First-principles data

LAK predicts that BaMg₂LaFe (space group P4/mmm, #123) (+2% biaxial strain parallel to (001), zero out-of-plane strain) has a mean density of states in a window of roughly ±0.2 eV centred on E_F of 0.821 states/eV per atom.
AM05 gives Ni₅AuIn₂ (space group I4/mmm, #139) a mean density of states in a window of roughly ±0.2 eV centred on E_F of 0.951 states/eV per atom and a maximum site-projected spin moment of 0.115 μB.
LAK gives PdAs₂O₆ (space group P3̄1m, #162) ((101̄0) in-plane biaxial strain of -0.5%) a mean density of states in a window of roughly ±0.2 eV centred on E_F of 0.449 states/eV per atom.
vdW-DF-cx predicts that NbZn₂Co (space group P4/mmm, #123) has a mean density of states in a window of roughly ±0.2 eV centred on E_F of 0.815 states/eV per atom and a mean Fermi speed of 3.793 10⁵ m/s.
LDA gives BaAg₂SnSi (space group I4mm, #107) a mean density of states in a window of roughly ±0.2 eV centred on E_F of 0.368 states/eV per atom.
BEEF-vdW predicts that Hf₅Ag₃ (space group P4/mmm, #123) (in the unit cell of Hf₅Pd₃) has a mean density of states in a window of roughly ±0.2 eV centred on E_F of 0.714 states/eV per atom.
MGGAC gives PbSn₂HgTe₄ (space group Cmmm, #65) a mean density of states in a window of roughly ±0.2 eV centred on E_F of 0.120 states/eV per atom.
WC gives FePt2Ga (space group I4/mmm) a mean density of states in a window of roughly ±0.2 eV centred on E_F of 0.726 states/eV per atom, a mean Fermi speed of 3.241 10⁵ m/s, a spin polarization near the Fermi level of -66.14 % and a maximum site-projected spin moment of 2.843 μB.
PBEsol predicts that MoRuCo (space group P63/mmc) (+1.5% uniaxial strain along [1-100]) has a mean density of states in a window of roughly ±0.2 eV centred on E_F of 0.669 states/eV per atom, an elastic strain energy of 3.538 meV/atom and a stress along the uniaxial loading direction (positive for tension) of 6.000 GPa.
vdW-DF-C09 predicts that ZrSnSe₄ (space group P2/m, #10) (in the unit cell of ZrPtSe₄) has a mean density of states in a window of roughly ±0.2 eV centred on E_F of 0.159 states/eV per atom.
r2SCAN-L gives Sc₂SbSe (space group R3̄m, #166) (-3.6% biaxial strain parallel to (112̄0), zero out-of-plane strain) a mean density of states in a window of roughly ±0.2 eV centred on E_F of 0.476 states/eV per atom and a mean Fermi speed of 4.908 10⁵ m/s.
HSE06 gives MnFe₆ (space group C2/m, #12) ([010] axis strained uniaxially by +1%) (remark: not the ground state; doubtful: it relaxed to a cell whose proportions differ from the given one's by over 8%) a mean density of states in a window of roughly ±0.2 eV centred on E_F of 0.389 states/eV per atom, a spin polarization near the Fermi level of -46.13 %, a maximum site-projected spin moment of 3.978 μB, an elastic strain energy of 1.249 meV/atom and a stress along the uniaxial loading direction (positive for tension) of 2.688 GPa.
HSE12s predicts that Hf₄TiMo (space group Amm2, #38) (4 GPa) has a mean density of states in a window of roughly ±0.2 eV centred on E_F of 0.784 states/eV per atom.
r2SCAN predicts that ScTaCoSi2 (space group C2/m) (+2% biaxial strain in the (010) plane) has a mean density of states in a window of roughly ±0.2 eV centred on E_F of 0.654 states/eV per atom, an elastic strain energy of 10.63 meV/atom and a mean in-plane normal stress in the tension-positive convention of 5.398 GPa.
TM predicts that WPt₅ (space group P4/mmm, #123) (remark: doubtful: the average over energy may be far from the value at the Fermi level itself, and can even change the other way) has a mean density of states in a window of roughly ±0.2 eV centred on E_F of 1.179 states/eV per atom.
r2SCAN+rVV10 gives TiMn₂Se₆ (space group P3̄m1, #164) a mean density of states in a window of roughly ±0.2 eV centred on E_F of 0.284 states/eV per atom, a spin polarization near the Fermi level of 63.63 % and a maximum site-projected spin moment of 3.380 μB.
optB88-vdW predicts that CuCoSe₂ (space group P4̄m2, #115) (remark: not the ground state) has a mean density of states in a window of roughly ±0.2 eV centred on E_F of 1.089 states/eV per atom, a mean Fermi speed of 2.401 10⁵ m/s, a spin polarization near the Fermi level of -32.50 % and a maximum site-projected spin moment of 1.648 μB.
r2SCAN+rVV10 predicts that Ni₄In (space group Imma, #74) has a mean density of states in a window of roughly ±0.2 eV centred on E_F of 0.760 states/eV per atom, a spin polarization near the Fermi level of -42.82 % and a maximum site-projected spin moment of 0.510 μB.
OFR2 gives Al₂Cr₂C₃ (space group C2/m, #12) a mean density of states in a window of roughly ±0.2 eV centred on E_F of 0.503 states/eV per atom.
HSE06+D3(BJ) gives HfTaSnTe₆ (space group P3m1, #156) a mean density of states in a window of roughly ±0.2 eV centred on E_F of 0.287 states/eV per atom.
PBEsol gives AgInSe₂ (space group R3̄m, #166) (sheared by +3.6% between the [0001] and [112̄0] axes) a mean density of states in a window of roughly ±0.2 eV centred on E_F of 0.323 states/eV per atom, a mean Fermi speed of 4.580 10⁵ m/s, an elastic strain energy of 1.186 meV/atom and a shear stress component of 0.689 GPa.
HSE06 gives Hf₂IrAl₅ (space group C2/m, #12) a mean density of states in a window of roughly ±0.2 eV centred on E_F of 0.319 states/eV per atom, a G_Hill of 64.06 GPa, a VRH-averaged elastic modulus E of 164.7 GPa, a ν_H of 0.286, an isotropic aggregate V_P of 5.051 km/s and a polycrystalline transverse sound velocity of 2.766 km/s.
r2SCAN+SOC gives Ca₅PdAg₄ (space group P4/mmm, #123) ([100] axis strained uniaxially by +0.5%) a mean density of states in a window of roughly ±0.2 eV centred on E_F of 0.575 states/eV per atom, an elastic strain energy of 0.124 meV/atom and a stress along the uniaxial loading direction (positive for tension) of 0.201 GPa.
WC gives V₅Pd (space group C2/m, #12) ((001) in-plane biaxial strain of -1.5%) a mean density of states in a window of roughly ±0.2 eV centred on E_F of 0.908 states/eV per atom.
r2SCAN predicts that HfMo₅ (space group Cmmm, #65) has a mean density of states in a window of roughly ±0.2 eV centred on E_F of 0.451 states/eV per atom, a G_Hill of 104.7 GPa, a VRH-averaged elastic modulus E of 273.3 GPa, a ν_H of 0.306, an isotropic aggregate V_P of 5.791 km/s and a polycrystalline transverse sound velocity of 3.063 km/s.
OFR2 gives Ru₂B₃ (space group P6₃/mmc, #194) (sheared by +2.25% between the [112̄0] and [0001] axes) a mean density of states in a window of roughly ±0.2 eV centred on E_F of 0.203 states/eV per atom.
rev-vdW-DF2 gives NbPtS4 (space group P2/m) a mean density of states in a window of roughly ±0.2 eV centred on E_F of 0.597 states/eV per atom.
PBEsol predicts that Zn2Hg3SeTe4 (space group Immm) has a mean density of states in a window of roughly ±0.2 eV centred on E_F of 0.462 states/eV per atom.
HSE06 gives Ca₄Ir₂Ni₂AlGa (space group C2, #5) a mean density of states in a window of roughly ±0.2 eV centred on E_F of 0.412 states/eV per atom.
MS-B86bl predicts that FeRhPt (space group I4mm, #107) (sheared by +3.6% between the [001] and [100] axes) (remark: not the ground state) has a mean density of states in a window of roughly ±0.2 eV centred on E_F of 1.216 states/eV per atom, a mean Fermi speed of 3.438 10⁵ m/s, a spin polarization near the Fermi level of 13.24 %, a maximum site-projected spin moment of 3.062 μB, an elastic strain energy of 6.449 meV/atom and a shear stress component of 4.292 GPa.
LDA gives CeLu2In3 (space group P4/mmm) a mean density of states in a window of roughly ±0.2 eV centred on E_F of 1.652 states/eV per atom, a spin polarization near the Fermi level of 36.32 % and a maximum site-projected spin moment of 0.502 μB.
optB86b-vdW gives TaAgCu₄ (space group F4̄3m, #216) a mean density of states in a window of roughly ±0.2 eV centred on E_F of 0.297 states/eV per atom.